We ran rev-vdW-DF2 on a substitutional W impurity at a lattice site 1.4 Å beneath the (100) surface of Mo (remark: this method missed its lab check on pure metals) and found that its substitution energy (W taken from solid W, Mo returned to solid Mo) is 0.03 eV and its segregation energy (from the like site 4.6 Å deep, negative if this site is favored) is 0.01 eV.

We ran BEEF-vdW on rescaled rev-vdW-DF2 geometries on Cl substituting for one Si atom in the topmost atomic layer of Si-terminated C54 TiSi2(111) (Cl relaxes to an off-site position, axes chosen so that a < b < c) (remark: the same calculation in rev-vdW-DF2 missed its lab check on pure metals; the clean surface is partly reconstructed) and found that its substitution energy (Cl taken from gaseous HCl minus ½ H2, Si returned to solid Si) is -0.97 eV and its segregation energy (from the like site 4.4 Å deep, negative if this site is favored) is -3.37 eV.

When a substitutional Si impurity at a lattice site 2.3 Å beneath the (111) surface of Pd is calculated with RPBE on rescaled rev-vdW-DF2 geometries (remark: the same calculation in rev-vdW-DF2 missed its lab check on pure metals), the substitution energy (Si taken from solid Si, Pd returned to solid Pd) is -1.90 eV and the segregation energy (from the like site 4.5 Å deep, negative if this site is favored) is -0.07 eV.

We ran r²SCAN+rVV10 on rescaled rev-vdW-DF2 geometries on Ti replacing one Ni atom in the topmost atomic layer of the Ni-terminated (100) surface of δ-Ni2Si (crystal axes b, a, c in order of increasing length) (remark: the same calculation in rev-vdW-DF2 missed its lab check on pure metals; the clean slab may be magnetic) and found that its substitution energy (Ti taken from solid Ti, Ni returned to ferromagnetic solid Ni) is -0.04 eV.

When W substituting for one Ni atom at a depth of 0.3 Å in Ni/Si-terminated NiSi(111) (W relaxes to an off-site position, axes chosen so that b < a < c) is calculated with BEEF-vdW on rescaled rev-vdW-DF2 geometries (remark: the same calculation in rev-vdW-DF2 missed its lab check on pure metals), the substitution energy (W taken from solid W, Ni returned to ferromagnetic solid Ni) is 1.76 eV and the segregation energy (from the like site 4.0 Å deep, negative if this site is favored) is -0.04 eV.

We ran RPBE on rescaled rev-vdW-DF2 geometries on a single P_Co defect in the first atomic layer of CoSi2(110) (Co/Si termination) (remark: the same calculation in rev-vdW-DF2 missed its lab check on pure metals) and found that its substitution energy (P taken from gaseous PH3 minus 3/2 H2, Co returned to ferromagnetic solid Co) is 0.40 eV and its segregation energy (from the like site 3.8 Å deep, negative if this site is favored) is -1.33 eV.

We ran RPBE on rescaled rev-vdW-DF2 geometries on the (100) face of iridium with one nitrogen atom incorporated substitutionally in its first atomic layer (N moves off-site on relaxation) (remark: the same calculation in rev-vdW-DF2 missed its lab check on pure metals; the real surface reconstructs, unlike this one) and found that its substitution energy (N taken from gaseous NH3 minus 3/2 H2, Ir returned to solid Ir) is 1.38 eV and its segregation energy (from the like site 3.8 Å deep, negative if this site is favored) is -3.54 eV.

When one As-for-Si substitution 1.9 Å deep in PtSi(011) with Si termination (crystal axes b, a, c in order of increasing length) is calculated with r²SCAN+rVV10 on rescaled rev-vdW-DF2 geometries (remark: the same calculation in rev-vdW-DF2 missed its lab check on pure metals; metastable, as the impurity lies lower away from the site), the substitution energy (As taken from gaseous AsH3 minus 3/2 H2, Si returned to solid Si) is 0.48 eV and the segregation energy (from the like site 5.1 Å deep, negative if this site is favored) is -0.13 eV.